zinc–antimony neutral-atom pair in isolation, lowest electronic state found, the interaction energy over the bare nuclei's repulsion by scalar-relativistic r2SCAN (remark: not checked against measurements) → screening function at r = 1.3 Å 0.00251, screening function at r = 1.4 Å 0.00175, screening function at r = 1.5 Å 0.00122, screening function at r = 1.6 Å 0.000840, screening function at r = 1.8 Å 0.000374, screening function at r = 2 Å 0.000141
hydrogen–strontium neutral-atom pair in isolation, lowest electronic state found, the interaction energy over the bare nuclei's repulsion by scalar-relativistic r2SCAN (remark: not checked against measurements) → screening function at r = 0.25 Å 0.229, screening function at r = 0.3 Å 0.189, screening function at r = 0.35 Å 0.159, screening function at r = 0.4 Å 0.136, screening function at r = 0.45 Å 0.116, screening function at r = 0.5 Å 0.0992
krypton–strontium neutral-atom pair in isolation, lowest electronic state found, the interaction energy over the bare nuclei's repulsion by scalar-relativistic r2SCAN (remark: not checked against measurements) → screening function at r = 0.3 Å 0.132, screening function at r = 0.35 Å 0.104, screening function at r = 0.4 Å 0.0826, screening function at r = 0.45 Å 0.0672, screening function at r = 0.5 Å 0.0556, screening function at r = 0.6 Å 0.0359
hydrogen–carbon neutral-atom pair in isolation, lowest electronic state found, the interaction energy over the bare nuclei's repulsion by scalar-relativistic r2SCAN (remark: not checked against measurements) → screening function at r = 0.05 Å 0.772, screening function at r = 0.07 Å 0.703, screening function at r = 0.1 Å 0.620, screening function at r = 0.125 Å 0.564, screening function at r = 0.15 Å 0.518, screening function at r = 0.2 Å 0.440
aluminum–xenon neutral-atom pair in isolation, lowest electronic state found, the interaction energy over the bare nuclei's repulsion by scalar-relativistic r2SCAN (remark: not checked against measurements) → screening function at r = 1.2 Å 0.00805, screening function at r = 1.3 Å 0.00632, screening function at r = 1.4 Å 0.00492, screening function at r = 1.5 Å 0.00379, screening function at r = 1.6 Å 0.00289, screening function at r = 1.8 Å 0.00165
sodium–magnesium neutral-atom pair in isolation, lowest electronic state found, the interaction energy over the bare nuclei's repulsion by scalar-relativistic r2SCAN (remark: not checked against measurements) → screening function at r = 2.4 Å 0.000708, screening function at r = 2.6 Å 0.000232, screening function at r = 2.8 Å -8.97e-05, screening function at r = 3 Å -0.000291
an isolated pair of neutral C and Co atoms, lowest electronic state found, the interaction energy over the bare nuclei's repulsion by scalar-relativistic r2SCAN (remark: not checked against measurements; r2SCAN's free Co atom has a configuration that isn't the lowest in CCSD(T)) → screening function at r = 1.2 Å -5.59e-05, screening function at r = 1.3 Å -0.00136, screening function at r = 1.4 Å -0.00212
lutetium–platinum neutral-atom pair in isolation, lowest electronic state found, the interaction energy over the bare nuclei's repulsion by scalar-relativistic r2SCAN (remark: not checked against measurements; lacks spin-orbit coupling, which matters here) → screening function at r = 1.8 Å -9.3e-06, screening function at r = 2 Å -0.000109
an isolated pair of neutral Se and W atoms, lowest electronic state found, the interaction energy over the bare nuclei's repulsion by scalar-relativistic r2SCAN (remark: not checked against measurements; lacks spin-orbit coupling, which matters here) → screening function at r = 1.6 Å 0.000414, screening function at r = 1.8 Å 1.51e-05, screening function at r = 2 Å -0.000164, screening function at r = 2.2 Å -0.000242
sulfur–cobalt neutral-atom pair in isolation, lowest electronic state found, the interaction energy over the bare nuclei's repulsion by scalar-relativistic r2SCAN (remark: not checked against measurements) → screening function at r = 0.2 Å 0.265, screening function at r = 0.25 Å 0.208, screening function at r = 0.3 Å 0.163, screening function at r = 0.35 Å 0.129, screening function at r = 0.4 Å 0.102, screening function at r = 0.45 Å 0.0821
helium–cobalt neutral-atom pair in isolation, lowest electronic state found, the interaction energy over the bare nuclei's repulsion by scalar-relativistic r2SCAN (remark: not checked against measurements; r2SCAN's free Co atom has a configuration that isn't the lowest in CCSD(T)) → screening function at r = 2.8 Å 0.000148
phosphorus–barium neutral-atom pair in isolation, lowest electronic state found, the interaction energy over the bare nuclei's repulsion by scalar-relativistic r2SCAN (remark: not checked against measurements) → screening function at r = 2 Å 5.8e-05, screening function at r = 2.2 Å -0.000293, screening function at r = 2.4 Å -0.000465
an isolated pair of neutral C and Bi atoms, lowest electronic state found, the interaction energy over the bare nuclei's repulsion by scalar-relativistic r2SCAN (remark: not checked against measurements; lacks spin-orbit coupling, which matters here) → screening function at r = 0.8 Å 0.0190, screening function at r = 0.9 Å 0.0134, screening function at r = 1 Å 0.00942, screening function at r = 1.1 Å 0.00651, screening function at r = 1.2 Å 0.00434, screening function at r = 1.3 Å 0.00270
an isolated pair of neutral Ag and Cd atoms, lowest electronic state found, the interaction energy over the bare nuclei's repulsion by scalar-relativistic r2SCAN (remark: not checked against measurements) → screening function at r = 2.4 Å -2.8e-05, screening function at r = 2.6 Å -4.73e-05
an isolated pair of neutral Cr and Tl atoms, lowest electronic state found, the interaction energy over the bare nuclei's repulsion by scalar-relativistic r2SCAN (remark: not checked against measurements) → screening function at r = 0.3 Å 0.115, screening function at r = 0.35 Å 0.0892, screening function at r = 0.4 Å 0.0695, screening function at r = 0.45 Å 0.0552, screening function at r = 0.5 Å 0.0445, screening function at r = 0.6 Å 0.0293
an isolated pair of neutral Ca and Zr atoms, lowest electronic state found, the interaction energy over the bare nuclei's repulsion by scalar-relativistic r2SCAN (remark: not checked against measurements) → screening function at r = 0.6 Å 0.0432, screening function at r = 0.7 Å 0.0310, screening function at r = 0.8 Å 0.0222, screening function at r = 0.9 Å 0.0157
rubidium–cadmium neutral-atom pair in isolation, lowest electronic state found, the interaction energy over the bare nuclei's repulsion by scalar-relativistic r2SCAN (remark: not checked against measurements) → screening function at r = 0.3 Å 0.124, screening function at r = 0.35 Å 0.0986, screening function at r = 0.4 Å 0.0797, screening function at r = 0.45 Å 0.0631, screening function at r = 0.5 Å 0.0508, screening function at r = 0.6 Å 0.0347
calcium–tungsten neutral-atom pair in isolation, lowest electronic state found, the interaction energy over the bare nuclei's repulsion by scalar-relativistic r2SCAN (remark: not checked against measurements) → screening function at r = 0.7 Å 0.0204, screening function at r = 0.8 Å 0.0139, screening function at r = 0.9 Å 0.00951
selenium–mercury neutral-atom pair in isolation, lowest electronic state found, the interaction energy over the bare nuclei's repulsion by scalar-relativistic r2SCAN (remark: not checked against measurements) → screening function at r = 1.4 Å 0.00129, screening function at r = 1.5 Å 0.000870, screening function at r = 1.6 Å 0.000574, screening function at r = 1.8 Å 0.000220, screening function at r = 2 Å 5.44e-05, screening function at r = 2.2 Å -9.68e-06
an isolated pair of neutral Sr and Tc atoms, lowest electronic state found, the interaction energy over the bare nuclei's repulsion by scalar-relativistic r2SCAN (remark: not checked against measurements; r2SCAN's free Tc atom has a configuration that isn't the lowest in CCSD(T)) → screening function at r = 1 Å 0.00817, screening function at r = 1.1 Å 0.00563, screening function at r = 1.2 Å 0.00388, screening function at r = 1.3 Å 0.00266, screening function at r = 1.4 Å 0.00178, screening function at r = 1.5 Å 0.00116
bromine–thallium neutral-atom pair in isolation, lowest electronic state found, the interaction energy over the bare nuclei's repulsion by scalar-relativistic r2SCAN (remark: not checked against measurements; lacks spin-orbit coupling, which matters here) → screening function at r = 1.1 Å 0.00420, screening function at r = 1.2 Å 0.00296, screening function at r = 1.3 Å 0.00209, screening function at r = 1.4 Å 0.00147, screening function at r = 1.5 Å 0.00101, screening function at r = 1.6 Å 0.000675
zinc–bismuth neutral-atom pair in isolation, lowest electronic state found, the interaction energy over the bare nuclei's repulsion by scalar-relativistic r2SCAN (remark: not checked against measurements; lacks spin-orbit coupling, which matters here) → screening function at r = 1.8 Å 0.000301, screening function at r = 2 Å 0.000127, screening function at r = 2.2 Å 4.67e-05, screening function at r = 2.4 Å 8.05e-06, screening function at r = 2.6 Å -1.67e-05, screening function at r = 2.8 Å -2.54e-05
hydrogen–indium neutral-atom pair in isolation, lowest electronic state found, the interaction energy over the bare nuclei's repulsion by scalar-relativistic r2SCAN (remark: not checked against measurements) → screening function at r = 0.05 Å 0.651, screening function at r = 0.07 Å 0.569, screening function at r = 0.1 Å 0.472, screening function at r = 0.125 Å 0.408, screening function at r = 0.15 Å 0.356, screening function at r = 0.2 Å 0.282
cadmium–tungsten neutral-atom pair in isolation, lowest electronic state found, the interaction energy over the bare nuclei's repulsion by scalar-relativistic r2SCAN (remark: not checked against measurements; lacks spin-orbit coupling, which matters here) → screening function at r = 1.8 Å 0.000356, screening function at r = 2 Å 0.000163, screening function at r = 2.2 Å 5.76e-05, screening function at r = 2.4 Å 2.84e-06, screening function at r = 2.6 Å -2.29e-05
iron–cobalt neutral-atom pair in isolation, lowest electronic state found, the interaction energy over the bare nuclei's repulsion by scalar-relativistic r2SCAN (remark: not checked against measurements) → screening function at r = 0.25 Å 0.188, screening function at r = 0.3 Å 0.145, screening function at r = 0.35 Å 0.115, screening function at r = 0.4 Å 0.0933, screening function at r = 0.45 Å 0.0725, screening function at r = 0.5 Å 0.0559
helium–vanadium neutral-atom pair in isolation, lowest electronic state found, the interaction energy over the bare nuclei's repulsion by scalar-relativistic r2SCAN (remark: not checked against measurements) → screening function at r = 0.25 Å 0.276, screening function at r = 0.3 Å 0.222, screening function at r = 0.35 Å 0.178, screening function at r = 0.4 Å 0.144
an isolated pair of neutral As and Xe atoms, lowest electronic state found, the interaction energy over the bare nuclei's repulsion by scalar-relativistic r2SCAN (remark: not checked against measurements) → screening function at r = 1.3 Å 0.00346, screening function at r = 1.4 Å 0.00259, screening function at r = 1.5 Å 0.00192, screening function at r = 1.6 Å 0.00142, screening function at r = 1.8 Å 0.000769, screening function at r = 2 Å 0.000420
rubidium–gold neutral-atom pair in isolation, lowest electronic state found, the interaction energy over the bare nuclei's repulsion by scalar-relativistic r2SCAN (remark: not checked against measurements) → screening function at r = 0.8 Å 0.0123, screening function at r = 0.9 Å 0.00847, screening function at r = 1 Å 0.00584, screening function at r = 1.1 Å 0.00406, screening function at r = 1.2 Å 0.00284, screening function at r = 1.3 Å 0.00199
magnesium–cesium neutral-atom pair in isolation, lowest electronic state found, the interaction energy over the bare nuclei's repulsion by scalar-relativistic r2SCAN (remark: not checked against measurements) → screening function at r = 1.8 Å 0.00200, screening function at r = 2 Å 0.00129, screening function at r = 2.2 Å 0.000866, screening function at r = 2.4 Å 0.000591, screening function at r = 2.6 Å 0.000405, screening function at r = 2.8 Å 0.000277
beryllium–nitrogen neutral-atom pair in isolation, lowest electronic state found, the interaction energy over the bare nuclei's repulsion by scalar-relativistic r2SCAN (remark: not checked against measurements) → screening function at r = 0.05 Å 0.737, screening function at r = 0.07 Å 0.665, screening function at r = 0.1 Å 0.577, screening function at r = 0.125 Å 0.516, screening function at r = 0.15 Å 0.462, screening function at r = 0.2 Å 0.368
phosphorus–argon neutral-atom pair in isolation, lowest electronic state found, the interaction energy over the bare nuclei's repulsion by scalar-relativistic r2SCAN (remark: not checked against measurements) → screening function at r = 0.45 Å 0.105, screening function at r = 0.5 Å 0.0867, screening function at r = 0.6 Å 0.0624, screening function at r = 0.7 Å 0.0475, screening function at r = 0.8 Å 0.0372, screening function at r = 0.9 Å 0.0288
beryllium–yttrium neutral-atom pair in isolation, lowest electronic state found, the interaction energy over the bare nuclei's repulsion by scalar-relativistic r2SCAN (remark: not checked against measurements) → screening function at r = 2.4 Å -0.000843